Calculated properties

Al1 Bi1 Cd1 Te1 (space group R3m), for T = 300 K by r2SCAN+rVV10 => median mean free path Λ of thermal energy carriers 89 nm, κ-weighted median phonon speed 1.6 km/s, median phonon scattering time for heat-carrying modes 55 ps
Ba1 N8 O1 Si6 (space group Imm2), electrons by r2SCAN with spin–orbit coupling => S at carrier concentration 1e+18 cm⁻³ and T = 900 K -760 μV/K, S at carrier concentration 1e+19 cm⁻³ and T = 900 K -562 μV/K, S at carrier concentration 1e+20 cm⁻³ and T = 900 K -364 μV/K, S at carrier concentration 1e+21 cm⁻³ and T = 900 K -172 μV/K
Ba2 Fe1 O6 U1 (space group Fm-3m) by r2SCAN+U (remark: without LO-TO splitting) => highest optical phonon frequency at Γ 740 cm^-1
Ba4 Ca1 Mg3 (space group Pmmm) by r2SCAN meta-GGA => superconducting Tc (mu* = 0.10) 0.32 K, superconducting Tc (mu* = 0.16) 0.00 K
alpha-Al2O3, electrons by r2SCAN with spin–orbit coupling => S at carrier concentration 1e+18 cm⁻³ and T = 300 K -374 μV/K, S at carrier concentration 1e+19 cm⁻³ and T = 300 K -186 μV/K, S at carrier concentration 1e+20 cm⁻³ and T = 300 K -55 μV/K
Ni2 Si1 Zn3 (space group Fd-3m) by r2SCAN meta-GGA (remark: without LO-TO splitting) => highest optical phonon frequency at Γ 456 cm^-1
CaFe2O4-type SrIn2O4 by r2SCAN meta-GGA => root-mean-square displacement of Sr along one axis at 0 K 0.038 Å, root-mean-square displacement of In along one axis at 0 K 0.032 Å, root-mean-square displacement of O along one axis at 0 K 0.055 Å
α-NaAlO2 (space group R-3m), at 600 K by r2SCAN meta-GGA => cubic anharmonic force as a percentage of the harmonic force at classical thermal displacements 19, four-phonon share of heat-carrying phonon scattering in per cent 13, percentage contribution of tunneling to thermal conductivity 5